First-principles data

With Boltzmann equation in r2SCAN, we obtain for pyroxene-type BiGaO3 a proportion of κL due to wave-like phonon tunnelling at 300 K (Boltzmann equation, r2SCAN) of 15.33 %, a κph anisotropy ratio (max/min, 300 K, r2SCAN-BTE) of 2.12, a lattice thermal conductivity along the least conductive direction at 300 K (r2SCAN) of 1.89 W/mK, a mean fractional phonon linewidth at T = 300 K from r²SCAN Boltzmann transport calculations of 2.80 % and a κl,avg (300 K, phonon BTE, r2SCAN) of 3.02 W/mK.